Simulation summary

Compound & Case & Theory & Remark & Result \\
\hline
a 3-atom Zn cluster on β-Si3N4(10-10) with 4.5 NH2 and 4.5 NH per nm² & unreacted with the surface & DFT-PBEsol & the same calculation in r2SCAN+rVV10 missed its lab check; may include a change of the surface itself & energy of the heaped or upright form less the flat-lying form 0.21 eV \\
amorphous ternary oxide containing indium and gallium in a mole ratio of 1 to 2 & Ga atom (bonded to 4 O; 3.66 Å from the defect) at an O vacancy holding one H (charge -1; as H on metal; the missing O was bonded to 1 In and 2 Ga; nearest metals Ga at 1.7 Å, Ga at 1.9 Å, In at 2.2 Å, In at 3.2 Å and Ga at 3.5 Å) & HSE06 on r2SCAN geometries & such values missed their lab check; a learned potential made the glass; the structure isn't a minimum in HSE06; metals trap two of the electrons, and in HSE06 such forms are almost never as stable as charge +1 & quadrupole coupling C_Q of ⁷¹Ga -10.2 MHz \\
one Ga atom on free-standing monolayer 1T-ZrS2 with two S vacancies, one in each face and as close as they can be & - & rev-vdW-DF2 on r2SCAN+rVV10 geometries & the same calculation in r2SCAN+rVV10 missed its lab check; may not be converged; the empty opening is metastable & energy relative to the free atom (at the transition state for passing through) -1.67 eV; energy relative to an adatom on the pristine sheet (at the transition state for passing through) 0.86 eV \\
Rh_1 on Fe(100) & - & RPBE & - & distance to the nearest Fe atom (at the easiest hop's saddle) 2.30 Å; height above the clean surface's outermost atom (at the easiest hop's saddle) 1.30 Å; Bader charge (at the easiest hop's saddle) -0.50 e; magnitude of its Hirshfeld spin moment (at the easiest hop's saddle) 1.12 μB \\